Task: estimate the a mean-field microkinetic model on optB88-vdW//rev-vdW-DF2 (worse than guessing on published processes) result for thermal-mode ALD Ru on Ru(0001) (precursor: Ru(Me-amd)2(CO)2, co-reactant: B2H6) (doses: 10 Pa for 2 s then 100 Pa for 10 s, with 5 s purges, Me-amd: N,N'-dimethylacetamidinate) (remark: this model missed its lab check; the model has no sink for the precursor's carbon, so any that stays limits growth; no growth of Ru, with solid BN favoured; that may be false, as this functional puts deposition too far uphill).
Answer: net number of Ru atoms deposited per unit area per cycle at 100 °C 0.00 atoms/nm²